Computed values

Zr5C4N in C2/m by DFT (LDA) => D(E) averaged from about 0.4 eV below to about 0.4 eV above E_F 0.185 states/eV per atom
Th2S2SeH2, Te substituting for Se in a sheet, 1 in 4 by DFT-PBEsol => valence band maximum below the vacuum level 7.07 eV
LaBi3 in I4/mmm, (100) surface, 9.4 Å film by DFT-r2SCAN => mean nearest-neighbour distance 3.258 angstrom, film thickness (nucleus to nucleus) 7.707 angstrom, minimum distance between any two atoms 3.161 angstrom
niobium monoxide in Pm-3m, gallium atom occupying a niobium lattice site, 1 in 12 by r2SCAN+rVV10 => D(E) averaged from about 0.4 eV below to about 0.4 eV above E_F 0.314 states/eV per atom
Ga5Al2P4Sb3 in Cm, sulfur atom occupying an antimony lattice site (site 2 of 3), 1 in 9 by PET-OMat-S (machine-learned potential) => energy of substitution -0.96 eV
1T-vanadium disulfide, lead atom occupying a vanadium lattice site, 1 in 9 by r2SCAN+D3(BJ) => a-axis length 3.363 angstrom, unit cell dimension c 5.612 angstrom, ⟨d_NN⟩ (dopant site, 6-fold coordination) 2.601 angstrom, relative change in volume per atom 5.632 %
CaGa2P2O7 in R32 by DFT-HSE06 => theoretical E_g 4.97 eV
ordered In0.5Ga0.5P0.75As0.25, (11-20) thin film, about 10 Å thick (on the ordered crystal's own axes), with N for the outermost As by DFT-HSE06 => theoretical minimum direct band gap 1.895 eV
perovskite LuGaO3 in Pnma, (100) surface, 8.3 Å film by DFT-r2SCAN => theoretical minimum direct band gap 2.998 eV
CrPd4Au4 in I4/mmm by DFT-PBEsol (remark: not the ground state; without LO-TO splitting) => top zone-centre optical mode 206 1/cm
AlAsSiS, In substituting for Al in a sheet, 1 in 12 by GAM (remark: doubtful: it includes the strain energy of another functional's geometry) => energy of substitution -0.10 eV
PtCu3 in C2/m, neutral vacant copper site (site 2 of 3), 32-atom cell by DFT-PBEsol => D(E) averaged from about 0.4 eV below to about 0.4 eV above E_F 0.371 states/eV per atom